Calculated properties

GeBi₂Te₄, neutral Bi-on-Ge antisite defect (Bi_Ge) in a sheet, under +1% of biaxial strain in its plane, 28-atom cell, from the pure elements; PET-OMat-S (machine-learned potential); formation energy -0.23 eV
Ga₈Te₂Se₅S [Pm, no. 6], neutral S interstitial (Sᵢ), 32-atom cell, from the pure elements; PBE+D3(BJ); formation energy 1.19 eV
BAs [I4̄m2, no. 119], neutral O interstitial defect (Oᵢ), under -0.8% of biaxial strain in the (001) plane, 32-atom cell, B-rich; DFT-PBEsol (remark: doubtful: it includes the strain energy of another functional's geometry); formation energy -0.40 eV
In₂GaAs₃ [P3m1, no. 156], neutral As-on-Ga antisite defect (As_Ga), 24-atom cell, from the pure elements; PET-MAD-S 1.6 (machine-learned potential); formation energy 1.76 eV
InGa₂N₃ [P6₃mc, no. 186], neutral vacancy on the In sublattice (V_In), 36-atom cell, from the pure elements; DFT-r2SCAN (remark: doubtful: it includes the strain energy of another functional's geometry); formation energy 5.76 eV
K₂NaCl₃ [P3̄m1, no. 164], neutral vacancy on the Cl sublattice (V_Cl) (next to 3 K and 3 Na), 24-atom cell, from the pure elements; PET-OMat-S (machine-learned potential); formation energy 4.55 eV
ScAlN₂ [C2/m, no. 12], neutral vacancy on the N sublattice (V_N), under +1% of biaxial strain in the (11-20) plane ({110} on the underlying cubic axes), 36-atom cell, from the pure elements; PET-OMat-S (machine-learned potential); formation energy 3.96 eV
MoSSe [P6̄m2, no. 187], neutral vacancy on the Mo sublattice (V_Mo) (next to 6 Se), 24-atom cell, from the pure elements; DFT (LDA) (remark: doubtful: it includes the strain energy of another functional's geometry); formation energy 5.28 eV
marcasite FeS₂, neutral S-on-Fe antisite defect (S_Fe), 24-atom cell, S-rich; DFT (LDA) (remark: doubtful: it includes the strain energy of another functional's geometry); formation energy 2.37 eV
AgAl [R3̄m, no. 166], neutral Ag-on-Al antisite defect (Ag_Al), 32-atom cell, Ag-rich; r2SCAN+D4 (remark: doubtful: it includes the strain energy of another functional's geometry); formation energy -0.09 eV
ferroelectric LiNbO₃ [R3c, no. 161], neutral vacancy on the Nb sublattice (V_Nb), 40-atom cell, from the pure elements; rSCAN (remark: doubtful: it includes the strain energy of another functional's geometry); formation energy 17.98 eV
CuAu-type NaBi, neutral Na-on-Bi antisite defect (Na_Bi), 32-atom cell, Bi-rich; WC (remark: doubtful: it includes the strain energy of another functional's geometry); formation energy 0.98 eV
LaTe₃, neutral vacancy on the La sublattice (V_La) in a sheet, 32-atom cell, Te-rich; DFT-r2SCAN (remark: doubtful: it includes the strain energy of another functional's geometry); formation energy 1.66 eV
In₄AlGaP₄As₂ [P2, no. 3], neutral As-on-P antisite defect (As_P), 24-atom cell, from the pure elements; PET-OMat-S (machine-learned potential); formation energy 0.10 eV
SiGeC₂ [P4̄m2, no. 115], neutral Ge-on-C antisite defect (Ge_C) (next to 2 Ge and 2 Si), 32-atom cell, from the pure elements; DFT-PBEsol; formation energy 3.67 eV
In₄Al₂PSb₅ [P3m1, no. 156], neutral P-on-In antisite defect (P_In) (site 3 of 4), 36-atom cell, from the pure elements; PBE+D3(BJ) (remark: doubtful: it includes the strain energy of another functional's geometry); formation energy 1.39 eV